## atomic oxygen on a Ru monolayer on Rh/Ru(0001) at a strain of +1%
r²SCAN (our DFT code, free layers: 2, k points: 12, layers: 4) results
incremental adsorption energy of O from 1/2 to 1 ML coverage: -1.99 eV

## oxygen adsorbed on W(110) strained by -2%
the mean of r²SCAN and BEEF-vdW results
incremental adsorption energy of O from 1/2 to 1 ML coverage: -3.47 eV
energy cost of switching the first and second atomic layers with O on the surface: 0.00 eV/atom

## O adsorbed on monolayer Re on W(110) under +1% strain
r²SCAN (our DFT code, free layers: 2, k points: 12, layers: 4) results
incremental adsorption energy of O from 1/2 to 1 ML coverage: -3.00 eV

## O on the Ru(0001)-supported Re monolayer with an interlayer of Co
the mean of r²SCAN and BEEF-vdW results
incremental adsorption energy of O from 1/2 to 1 ML coverage: -3.13 eV
energy cost of switching the first and second atomic layers with O on the surface: -0.12 eV/atom

## oxygen on a monolayer of Al on Pd on Al(111) at +2% strain
HSE06 (our DFT code) results
incremental adsorption energy of O from 1/2 to 1 ML coverage: -5.57 eV

## oxygen adsorbed on V(110) strained by +2%
r²SCAN (VASP, four layers) results
incremental adsorption energy of O from 1/2 to 1 ML coverage: -4.00 eV

## oxygen on a monolayer of Ru on Ir on Rh(111) at +2% strain
RPA (VASP, free layers: 2, k points: 12, layers: 4) results
incremental adsorption energy of O from 1/2 to 1 ML coverage: -1.73 eV

## atomic oxygen on a Re monolayer on Ir/Re(0001) at a strain of +6%
HSE06 (our DFT code, free layers: 4, k points: 12, layers: 7) results
incremental adsorption energy of O from 1/2 to 1 ML coverage: -3.39 eV

## O adsorbed on monolayer Pd on Ru(0001) under +0.8% strain
r²SCAN (our DFT code, four layers) results
incremental adsorption energy of O from 1/2 to 1 ML coverage: 0.97 eV

## O adsorbed on monolayer Co on Ni(111) under -2% strain
HSE06 (VASP, free layers: 2, layers: 4) results
incremental adsorption energy of O from 1/2 to 1 ML coverage: 0.28 eV

## O adsorbed on monolayer Co on Ir(111) under -4.8% strain
RPA (GPAW, free layers: 2, layers: 4) results
incremental adsorption energy of O from 1/2 to 1 ML coverage: -1.19 eV

## oxygen adsorbed on Zr(0001) strained by +0.7%
RPA (GPAW, free layers: 2, layers: 4) results
incremental adsorption energy of O from 1/2 to 1 ML coverage: -5.42 eV